Task: estimate the r2SCAN+rVV10 result for InAsSe3 (P21/m).
Answer: net magnetic moment 0.00 μB/atom

Task: estimate the r2SCAN result for RhAg12Au7Zn8 (R3m, #160).
Answer: net magnetic moment 0.00 μB/atom

Task: estimate the r2SCAN+U result for Lu2Ni2O7 (Fd-3m, #227).
Answer: net magnetic moment 0.00 μB/atom

Q: What does r2SCAN give for Ti3VO6 (Cc, #9)?
A: The net magnetic moment is 0.00 μB/atom.

Q: What does r2SCAN+rVV10 give for Ba4NiO6 (R-3c, #167)?
A: The net magnetic moment is 0.00 μB/atom.

Q: What does HSE06 give for Pt2InS3 (P-3m1, #164)?
A: The net magnetic moment is 0.00 μB/atom.

Q: What does r2SCAN+rVV10 give for KC6 (P63/mmc)?
A: The net magnetic moment is 0.00 μB/atom.

Task: estimate the r2SCAN+rVV10 result for Ba4MnRh4Cu (P2/m, #10).
Answer: net magnetic moment 0.06 μB/atom